ordered Mg0.25Hg0.25Zn0.5Se (I-42m, no. 121); r²SCAN+rVV10; thermal pressure coefficient along the a axis at 300 K 0.98 MPa/K; ∂Pb/∂T at constant strain at 300 K 0.98 MPa/K; thermal pressure slope ∂Pth/∂T along c at 300 K 1.0 MPa/K
FeB-type manganese monoboride (Pnma, no. 62); DFT-r2SCAN; thermal pressure coefficient along the a axis at 300 K 5.2 MPa/K; ∂Pb/∂T at constant strain at 300 K 5.2 MPa/K; thermal pressure slope ∂Pth/∂T along c at 300 K 5.7 MPa/K
BaZn2(BO3)2 (P2_12_12_1, no. 19); DFT-r2SCAN; thermal pressure coefficient along the a axis at 300 K 1.9 MPa/K; ∂Pb/∂T at constant strain at 300 K 1.5 MPa/K; thermal pressure slope ∂Pth/∂T along c at 300 K 1.9 MPa/K
CuAl3P2Se2 (P-4m2, no. 115); DFT-r2SCAN; thermal pressure coefficient along the a axis at 300 K 1.3 MPa/K; ∂Pb/∂T at constant strain at 300 K 1.3 MPa/K; thermal pressure slope ∂Pth/∂T along c at 300 K 1.5 MPa/K
Zr8C4O (P-4m2); DFT-r2SCAN; thermal pressure coefficient along the a axis at 300 K 3.2 MPa/K; ∂Pb/∂T at constant strain at 300 K 3.2 MPa/K; thermal pressure slope ∂Pth/∂T along c at 300 K 2.9 MPa/K
zircon-type hafnium silicate; DFT-r2SCAN; thermal pressure coefficient along the a axis at 300 K 1.7 MPa/K; ∂Pb/∂T at constant strain at 300 K 1.7 MPa/K; thermal pressure slope ∂Pth/∂T along c at 300 K 2.7 MPa/K
Y6MoO12 (R-3, no. 148); DFT-r2SCAN; thermal pressure coefficient along the a axis at 300 K 4.1 MPa/K; ∂Pb/∂T at constant strain at 300 K 4.1 MPa/K; thermal pressure slope ∂Pth/∂T along c at 300 K 3.7 MPa/K
SnO2 (Pbcn); DFT-r2SCAN; thermal pressure coefficient along the a axis at 300 K 2.3 MPa/K; ∂Pb/∂T at constant strain at 300 K 2.1 MPa/K; thermal pressure slope ∂Pth/∂T along c at 300 K 2.4 MPa/K
hexagonal MnScO3; r²SCAN+U; thermal pressure coefficient along the a axis at 300 K 3.9 MPa/K; ∂Pb/∂T at constant strain at 300 K 3.9 MPa/K; thermal pressure slope ∂Pth/∂T along c at 300 K 4.2 MPa/K
1T-zirconium ditelluride (P-3m1, no. 164); r²SCAN+rVV10; thermal pressure coefficient along the a axis at 300 K 1.5 MPa/K; ∂Pb/∂T at constant strain at 300 K 1.5 MPa/K; thermal pressure slope ∂Pth/∂T along c at 300 K 0.94 MPa/K
BaCr2O4 (Pmmn); r²SCAN+U; thermal pressure coefficient along the a axis at 300 K 2.1 MPa/K; ∂Pb/∂T at constant strain at 300 K 2.9 MPa/K; thermal pressure slope ∂Pth/∂T along c at 300 K 2.5 MPa/K
ordered W0.75Mo0.25S2 (P-6m2, no. 187); r²SCAN+rVV10; thermal pressure coefficient along the a axis at 300 K 1.9 MPa/K; ∂Pb/∂T at constant strain at 300 K 1.9 MPa/K; thermal pressure slope ∂Pth/∂T along c at 300 K 0.56 MPa/K
Nb2C (diniobium carbide) (P-3m1, no. 164); DFT-r2SCAN; thermal pressure coefficient along the a axis at 300 K 3.4 MPa/K; ∂Pb/∂T at constant strain at 300 K 3.4 MPa/K; thermal pressure slope ∂Pth/∂T along c at 300 K 2.8 MPa/K
BiF5 (bismuth pentafluoride) (I4/m, no. 87); r²SCAN+rVV10; thermal pressure coefficient along the a axis at 300 K 2.8 MPa/K; ∂Pb/∂T at constant strain at 300 K 2.8 MPa/K; thermal pressure slope ∂Pth/∂T along c at 300 K 1.2 MPa/K